DFT results

PBE0-D3(BJ) run on gas-phase reaction MoCl4(NH2) → MoCl4 + NH2 finished: Mo-N distance to the leaving ligand in the reactant = 1.869 Å, total Wiberg-Mayer bond order to the leaving ligand = 1.25, relaxed force constant of the bond that breaks = 451 N/m, Bader charge on the leaving ligand in the reactant = -0.25 e, electronic dissociation energy to unrelaxed fragments = 358 kJ/mol
PBE0-D3(BJ) run on gas-phase reaction MoF5(NHMe) → MoF5 + NHMe finished: Mo-N distance to the leaving ligand in the reactant = 1.912 Å, total Wiberg-Mayer bond order to the leaving ligand = 1.17, relaxed force constant of the bond that breaks = 374 N/m, Bader charge on the leaving ligand in the reactant = -0.15 e, electronic dissociation energy to unrelaxed fragments = 314 kJ/mol